Ru (0001), bare, reaction [C4H7O]* + MoO2Cl2 → Cl* + [C4H7O]MoO2Cl* at a full inhibitor layer of butanal (bound by butanal → C4H7O* + ½ H2; 3.8 per nm²), 1.57 nm² cell by rev-vdW-DF2//r2SCAN+rVV10 (remark: not checked against measurements) → reaction energy (from the separated reactants to the adsorbed products) -1.61 eV
wurtzite CoO(0001) with 5.7 bridging OH per nm² (a model of native cobalt oxide), H2 adsorbed on a full inhibitor layer of ethanol (bound by EtOH + OH* → C2H5O* + H2O; 5.7 per nm²), 1.40 nm² cell, gas at 10 Pa by transition-state theory on HSE06-D3(BJ)//r2SCAN+rVV10 (remark: r2SCAN+rVV10 missed its lab check on layers' densities and losses; includes a rearrangement of the surface; the reference surface relaxed to a lower form) → log10 of the equilibrium fractional coverage by the intact molecule, ignoring reactions (250 °C) -8.3
Mo (110), bare, reaction InCp → In* + C5H5* (InCp = (cyclopentadienyl)indium) at a full inhibitor layer of (dimethylamino)trimethylsilane (bound by SiMe3(NMe2) → SiC5H14N* + ½ H2; 2.0 per nm²), less one molecule per cell,, 1.54 nm² cell by rev-vdW-DF2//r2SCAN+rVV10 (remark: not checked against measurements) → transition-state energy (relative to the separated reactants) -1.85 eV, activation barrier (from the adsorbed state) 0.23 eV, shift of the transition-state energy by the inhibitor (inhibited less uninhibited surface, each at its best site) 0.45 eV, reaction energy (from the separated reactants to the adsorbed products) -2.68 eV
amorphous MoO3 with 4.1 OH per nm² (a model of molybdenum's native oxide), carrying the product of Ru(PhEt)(Et-chd) → Ru(PhEt)* + Et-chd, reaction Ru(PhEt)* + H2 → RuH(PhEt·H)*, 1.46 nm² cell by rev-vdW-DF2//r2SCAN+rVV10 (remark: not checked against measurements; one patch of a glass that a learned potential made; the precursor's own reaction is doubtful) → reaction energy (from the separated reactants to the adsorbed products) 0.09 eV
amorphous SiO2 with 4.1 OH/nm², reaction C6H15Si* + H2 → C6H16Si + H* at a full inhibitor layer of butyl(dimethylamino)dimethylsilane (bound by SiMe2(nBu)(NMe2) + H* → SiC6H15* + C2H7N; 2.1 per nm²), 1.45 nm² cell, gas at 10 Pa by transition-state theory on optB88-vdW//r2SCAN+rVV10 (remark: r2SCAN+rVV10 missed its lab check on layers' densities and losses; one patch of a glass that a learned potential made; the slab has a lower form) → log10 of the net rate per site in s⁻¹, ignoring competing reactions (150 °C) -27.7, log10 of the net rate per site in s⁻¹, ignoring competing reactions (250 °C) -22.0, log10 of the net rate per site in s⁻¹, ignoring competing reactions (350 °C) -18.1, log10 of the net rate per site in s⁻¹, ignoring competing reactions (450 °C) -15.3
clean a-Al2O3 surface, tricarbonyl(2,3-dimethylbutadiene)ruthenium adsorbed, 1.11 nm² cell, gas at 10 Pa by transition-state theory on ωB97M-V//r2SCAN+rVV10 (remark: not checked against measurements; one patch of a glass that a learned potential made) → log10 of the equilibrium fractional coverage by the intact molecule, ignoring reactions (250 °C) -5.2
amorphous InGaZnO4 with 6.9 OH/nm², reaction [C6H5N]H* + Ru(EtCp)2 → [C6H5N]Ru(EtCp)* + EtCpH (Ru(EtCp)2 = bis(ethylcyclopentadienyl)ruthenium) at a full inhibitor layer of aniline (bound by aniline + OH* → C6H6N* + H2O; 4.3 per nm²), less one molecule per cell,, 1.16 nm² cell by HSE06-D3(BJ)//r2SCAN+rVV10 (remark: not checked against measurements; a higher saddle may lie on the way; one patch of a glass that a learned potential made; the slab has a lower form) → transition-state energy (relative to the separated reactants) 3.77 eV
amorphous HfO2 with 6.7 OH/nm², bis(tert-butylimido)bis(dimethylamido)molybdenum adsorbed, 2.39 nm² cell by ωB97M-V//r2SCAN+rVV10 (remark: not checked against measurements; one patch of a glass that a learned potential made) → molecular adsorption energy (negative if bound) -1.87 eV
bare cubic-phase TaN(100) with a distortion, reaction HfCp2Cl2 → Hf(C5H5)Cl2* + C5H5* (HfCp2Cl2 = dichlorobis(cyclopentadienyl)hafnium), 1.54 nm² cell by rev-vdW-DF2//r2SCAN+rVV10 (remark: r2SCAN+rVV10 missed its lab check on barriers; a higher saddle may lie on the way; a structure isn't fully relaxed; its electronic state is in doubt; the ideal slab's distortion is peculiar to this cell; the saddle covers only part of the step) → activation barrier (from the adsorbed state) 0.50 eV, transition-state energy (relative to the separated reactants) -1.71 eV
amorphous Si3N4 with 4.3 NH2 and 4.3 NH per nm², reaction C8H18O3P* + H* → C8H18 + HO3P* at a full inhibitor layer of octylphosphonic acid (bound by OctPO3H2 + NH2* → PC8H18O3* + NH3; 4.3 per nm²), 1.16 nm² cell by r2SCAN+rVV10 (remark: one patch of a glass that a learned potential made; the slab has a lower form) → H-C distance at the transition state (a bond that the reaction forms) 1.21 Å, P-C distance at the transition state (a bond that the reaction breaks) 2.07 Å, N-H distance at the transition state (a bond that the reaction breaks) 1.74 Å, lower bound on the transition state's imaginary frequency 533 cm-1, zero-point correction to the activation barrier -0.18 eV
Cu2O(100) with 5.6 bridging OH per nm² (a model of copper's native oxide), reaction HfCl4 → HfCl3* + Cl* at a full inhibitor layer of 3-hexyne (bound by hexyne + H* → C6H11*; 2.8 per nm²), 1.43 nm² cell by r2SCAN+rVV10 (remark: not checked against measurements; in the adsorbed product the ligand only bridges to the surface) → reaction energy (from the separated reactants to the adsorbed products) -1.70 eV
bare W(110), MoF6 adsorbed on a full inhibitor layer of (dimethylamino)trimethylsilane (bound by SiMe3(NMe2) → SiC5H14N* + ½ H2; 2.0 per nm²), less one molecule per cell,, 1.48 nm² cell by rev-vdW-DF2//r2SCAN+rVV10 (remark: not checked against measurements) → molecular adsorption energy (negative if bound) -3.20 eV
clean (010) surface of orthorhombic NiSi (Pnma, b < a and b < c), tetrakis(dimethylamido)hafnium adsorbed on a full inhibitor layer of aniline (bound by aniline → C6H6N* + H*; 2.7 per nm²), less one molecule per cell,, 1.13 nm² cell by transition-state theory on rev-vdW-DF2//r2SCAN+rVV10 (remark: not checked against measurements; the slab has a lower form; with estimated vibrations) → Arrhenius activation energy of molecular desorption (250 °C) 0.88 eV, log10 of the rate constant of molecular desorption in s⁻¹ (150 °C) 8.5, log10 of the rate constant of molecular desorption in s⁻¹ (250 °C) 10.6, log10 of the rate constant of molecular desorption in s⁻¹ (350 °C) 11.9
(110) face of silicon in which every outermost atom carries one hydrogen atom, reaction MoOCl4 → MoOCl3* + Cl* (opening one of the surface's Si-Si bonds), 1.25 nm² cell by HSE06-D3(BJ)//r2SCAN+rVV10 (remark: r2SCAN+rVV10 missed its lab check on barriers; a higher saddle may lie on the way; a spin crossing wasn't calculated; an approximate top, which may be no true saddle; an electron probably moves on adsorption; its electronic state is in doubt) → activation barrier (from the adsorbed state) 1.47 eV
pristine (100) surface of TiN, reaction C6H4N3* + H2 → benzotriazole + H* at a full inhibitor layer of benzotriazole (bound by benzotriazole → C6H4N3* + ½ H2; 5.0 per nm²), 1.78 nm² cell by r2SCAN+rVV10 → H-N distance at the transition state (a bond that the reaction forms) 1.34 Å, H-H distance at the transition state (a bond that the reaction breaks) 1.02 Å, N-Ti distance at the transition state (a bond that the reaction breaks, shorter of two) 2.07 Å, N-Ti distance at the transition state (a bond that the reaction breaks, longer of two) 2.44 Å, lower bound on the transition state's imaginary frequency 1171 cm-1, zero-point correction to the transition-state energy (relative to the separated reactants) 0.09 eV
Cu (100), bare, reaction [C4H9S]* + Ru(EtCp)2 → EtCp* + [C4H9S]Ru(EtCp) (Ru(EtCp)2 = bis(ethylcyclopentadienyl)ruthenium) at a full inhibitor layer of butanethiol (bound by BuSH → C4H9S* + ½ H2; 5.9 per nm²), less one molecule per cell,, 1.01 nm² cell by rev-vdW-DF2//r2SCAN+rVV10 (remark: not checked against measurements; a higher saddle may lie on the way; an inhibitor lifts off the surface, over an unknown barrier; crowded by its periodic images; from a constrained structure, not a true saddle; includes a rearrangement of the surface; the reference layer relaxed to a lower form; the top may be a constrained point on the way into the layer) → activation barrier (from the adsorbed state) 3.48 eV
hydroxylated monoclinic ZrO2(-111), with 4.5 bridging OH per nm², carrying the product of O-H* + Mo(NtBu)2(NMe2)2 → O-Mo(NtBu)2(NMe2)* + HNMe2, reaction Mo(NtBu)2(NMe2)* + H2 → MoH(NtBu)(NHtBu)(NMe2)*, 1.33 nm² cell, gas at 10 Pa by transition-state theory on ωB97M-V//r2SCAN+rVV10 (remark: not checked against measurements; the product can fall back, so it assumes a further step that takes 1 s; with estimated vibrations) → log10 of the net rate per site in s⁻¹, ignoring competing reactions (150 °C) -19.5, log10 of the net rate per site in s⁻¹, ignoring competing reactions (250 °C) -15.3, log10 of the net rate per site in s⁻¹, ignoring competing reactions (350 °C) -13.4, log10 of the net rate per site in s⁻¹, ignoring competing reactions (450 °C) -13.1
bare (001) face of TiSi2 in the C54 structure (Strukturbericht notation), reaction Hf(NMe2)4 → Hf(NMe2)3* + NMe2* (Hf(NMe2)4 = tetrakis(dimethylamido)hafnium) at a full inhibitor layer of ethanol (bound by EtOH → C2H5O* + H*; 5.1 per nm²), less one molecule per cell,, 1.57 nm² cell by optB88-vdW//r2SCAN+rVV10 (remark: not checked against measurements; the slab has a lower form) → reaction energy (from the separated reactants to the adsorbed products) 0.29 eV
H/Si0.5Ge0.5(100)-(2×1) (two H per dimer, one on each atom), reaction Ge-H* + MoF6 → Ge-MoF5* + HF, 1.22 nm² cell by r2SCAN+rVV10 (remark: one random arrangement of the alloy) → H-F distance at the transition state (a bond that the reaction forms) 1.24 Å, Mo-Ge distance at the transition state (a bond that the reaction forms) 3.10 Å, Ge-H distance at the transition state (a bond that the reaction breaks) 1.78 Å, lower bound on the transition state's imaginary frequency 896 cm-1
amorphous WO3 surface bearing 4.1 OH groups per square nanometer, a model of the native oxide on W metal, dicarbonyl(methylcyclopentadienyl)(nitrosyl)molybdenum adsorbed, 1.46 nm² cell, gas at 10 Pa by transition-state theory on optB88-vdW//r2SCAN+rVV10 (remark: not checked against measurements; one patch of a glass that a learned potential made) → log10 of the equilibrium fractional coverage by the intact molecule, ignoring reactions (250 °C) -5.3
Ge(100)-(2×1):H with one H per dimer atom versus amorphous SiO2 with 4.1 OH nm⁻², initial uptake of AsH3 with no inhibitor, precursor at 10 Pa by transition-state theory on optB88-vdW//r2SCAN+rVV10 (no better than guessing on published processes) (remark: r2SCAN+rVV10 missed its lab check on sticking probabilities; first steps on ideal surfaces, not a film's selectivity; one patch of a glass that a learned potential made; the limits are for a further step that takes 1 s or no time; the slab has a lower form; this approach missed its lab check on selectivity; uptake on H-terminated Ge may be too low) → lower limit of log10 of the uptake rate on H-terminated Ge over that on SiO2 (400 °C) 3.3, lower limit of log10 of the uptake rate on H-terminated Ge over that on SiO2 (500 °C) 3.0, lower limit of log10 of the uptake rate on H-terminated Ge over that on SiO2 (600 °C) 2.7, upper limit of log10 of the uptake rate on H-terminated Ge over that on SiO2 (400 °C) 5.3, upper limit of log10 of the uptake rate on H-terminated Ge over that on SiO2 (500 °C) 4.6, upper limit of log10 of the uptake rate on H-terminated Ge over that on SiO2 (600 °C) 4.2
bare Si-Co-Si-terminated CoSi2(111) surface, MoO2Cl2 adsorbed on a full inhibitor layer of aniline (bound by aniline → C6H6N* + H*; 3.6 per nm²), less one molecule per cell,, 1.10 nm² cell by rev-vdW-DF2//r2SCAN+rVV10 (remark: not checked against measurements; includes a rearrangement of the surface) → molecular adsorption energy (negative if bound) -2.30 eV
clean Ru(0001) vs. GaN(0001) with 75% of the surface Ga atoms terminated by OH and 25% by H2O, initial uptake of RuO4 with no inhibitor, precursor at 10 Pa by transition-state theory on rev-vdW-DF2//r2SCAN+rVV10 (no better than guessing on published processes) (remark: this method missed its lab check on sticking probabilities; first steps on ideal surfaces, not a film's selectivity; the limits are for a further step that takes 1 s or no time; the slab has a lower form; this approach missed its lab check on selectivity; uptake on GaN is rough; uptake on Ru(0001) may be too high) → lower limit of log10 of the uptake rate on Ru(0001) over that on GaN (150 °C) 12.5, lower limit of log10 of the uptake rate on Ru(0001) over that on GaN (250 °C) 11.0, lower limit of log10 of the uptake rate on Ru(0001) over that on GaN (350 °C) 10.0, upper limit of log10 of the uptake rate on Ru(0001) over that on GaN (150 °C) 23.3, upper limit of log10 of the uptake rate on Ru(0001) over that on GaN (250 °C) 22.1, upper limit of log10 of the uptake rate on Ru(0001) over that on GaN (350 °C) 21.3
bare tetragonal W2N(001) (β-Mo2N structure type), bis(ethylcyclopentadienyl)ruthenium adsorbed on a full inhibitor layer of (dimethylamino)trimethylsilane (bound by SiMe3(NMe2) → SiC5H14N* + ½ H2; 2.0 per nm²), less one molecule per cell,, 1.46 nm² cell, gas at 10 Pa by transition-state theory on r2SCAN+rVV10 (remark: not checked against measurements; its electronic state is in doubt; the slab has a lower form; with estimated vibrations) → log10 of the equilibrium fractional coverage by the intact molecule, ignoring reactions (250 °C) -2.3